Simulation summary

Task: estimate the MACE-MPA-0+D3(BJ) (machine-learned potential) result for a neutral missing Cd atom (v_Cd) (site 4 of 5) in PbCd5S3Te3 [Cm, #8] (vs. pure elements, 36 atoms/cell).
Answer: E_form 1.53 eV

Q: What does SG4 give for a Cr substitutional on W (Cr_W) in W2C [P-31m, #162] (1 out of 18)?
A: The DOS near E_F (about ±0.4 eV) is 0.582 states/eV per atom.

Task: estimate the r2SCAN result for a neutral Cr-on-Ti antisite defect (Cr_Ti) (site 1 of 2) in Ti3CrN4 [Pmmm, #47] (32-atom supercell).
Answer: DOS near E_F (about ±0.4 eV) 0.384 states/eV per atom, spin polarisation near the Fermi level -1.26 %, total spin moment m_s of the cell 11.09 Bohr magnetons and maximum local spin moment 2.393 Bohr magnetons

Task: estimate the PBEsol result for the (11-20) surface of HgZn3S3Se [R3m] (3.9 Å film).
Answer: ionization potential (IP) 5.89 eV

Task: estimate the PBEsol result for the Ag5Cu2(100) surface [C2/m, #12] (14.2 Å thick).
Answer: γ_surf 1.34 J/m2

Q: What does optB86b-vdW give for the BaCuAlSi2(100) surface [I-4m2, #119] (6.5 Å thick) (remark: doubtful: the average over energy may be far from the value at the Fermi level itself, and can even change the other way)?
A: The DOS near E_F (about ±0.2 eV) is 0.420 states/eV per atom.

Task: estimate the r2SCAN result for a Na substitutional on Sr (Na_Sr) in SrPd2Ga5 [Immm, #71] (1 out of 4).
Answer: unit-cell parameter a 4.071 angstrom, b-axis lattice constant 7.252 angstrom, c-axis lattice parameter 10.09 angstrom, average distance from the dopant site to its 12 nearest neighbors 3.316 angstrom and atomic volume change ΔΩ/Ω_0 -0.830 %

Task: estimate the r2SCAN result for Ca2Ag2Al5Ga [Amm2, #38].
Answer: density 4.117 g cm⁻³, mean nearest-neighbour (NN) spacing 2.727 angstrom, unit-cell parameter a 5.858 angstrom, b-axis lattice constant 5.857 angstrom, c-axis lattice parameter 11.77 angstrom and average distance from Ga to its 5 nearest neighbors 2.627 angstrom

Q: What does optPBE-vdW give for the RuIrO4(110) surface [I41md, #109] (4.5 Å thick)?
A: The DOS near E_F (about ±0.2 eV) is 0.877 states/eV per atom.

Q: What does HSE06+D3(BJ) give for a neutral Se-on-Te antisite defect (Se_Te) (site 1 of 2) in Hf5S5Se3Te2 [Cm, #8] (vs. pure elements, 30 atoms/cell) (remark: doubtful: it includes the strain energy of another functional's geometry)?
A: The E_form is -0.80 eV.

Task: estimate the r2SCAN result for a Cl substitutional on O (Cl_O) (site 3 of 3) in Ba6O5F [C2/m, #12] (1 out of 15).
Answer: unit-cell parameter a 6.833 angstrom, b-axis lattice constant 11.82 angstrom, c-axis lattice parameter 6.847 angstrom, average distance from the dopant site to its 6 nearest neighbors 2.998 angstrom and atomic volume change ΔΩ/Ω_0 2.388 %

Task: estimate the PET-OMat-S (machine-learned potential) result for Hf3P [I-4, #82].
Answer: G_VRH 72.57 GPa, aggregate Young's modulus Y (VRH) 184.9 GPa, C11 228.7 GPa, C12 93.88 GPa, C13 81.86 GPa and C33 252.6 GPa

Q: What does HSE06 give for As substituting for P in PdWP2 [P63/mmc] (1 in 16)?
A: The ΔE_sub is 0.56 eV.

Q: What does MACE-MPA-0 (machine-learned potential) give for CaRuNiSi2 [I-4m2]?
A: The mean atomic volume is 16.3 Å^3/atom.

Task: estimate the r2SCAN result for a Co substitutional on Ni (Co_Ni) (4-fold site) in Sr2IrNi3Sn4 [P-4m2, #115] (1 out of 12).
Answer: unit-cell parameter a 4.434 angstrom, c-axis lattice parameter 10.67 angstrom, average distance from the dopant site to its 4 nearest neighbors 2.605 angstrom and atomic volume change ΔΩ/Ω_0 -0.294 %

Q: What does LDA give for a sheet of CdCl2 [R-3m, #166] (3L)?
A: The ionization potential (IP) is 8.10 eV.